TiFeIrZn (I-4m2) / r²SCAN / net moment: 0.00 μB/atom
EuNiIn4 (Cmcm) / r²SCAN / net moment: 0.00 μB/atom